Computed values

| Crystal | Symmetry | System | Functional | Magnetic moment [μB per atom] |
|---|---|---|---|---|
| PbMnBr4 | No. 10 | - | rVV10 | 0.8 |
| TaFe | No. 221 | (110)-oriented surface, 4.3 Å film | HISS | 0.5 |